Calculations on La2RuAlO6 (space group P4/mmm) (at 1.5 GPa) with PBE yield a density of states within about 0.2 eV of the Fermi level of 0.294 states/eV per atom and a spin polarisation near the Fermi level of -22.46 %.